Calculated properties

Compound, Case, Theory, Remark, Mean energy of the Ti d level in the conduction band (above the valence band edge) [eV], Bottom of the Ti d level in the conduction band (above the valence band edge) [eV], Top of the Ti d level in the conduction band (above the valence band edge) [eV], Filling of the Ti d level in the conduction band [%], Share on Ti of the Ti d level in the conduction band [%]
In2O3 (Ia-3) with Ti on 6.25% of the In sites (1.9×10²¹ cm⁻³), "periodic array of neutral dopants, site beside 6 O, at the undoped r2SCAN lattice, site symmetry 2, no spin-orbit coupling", HSE06 on r²SCAN geometries, "not checked against measurements; another form is close in energy, and other methods may prefer it", 5.01, 4.84, 5.31, 0.0, 76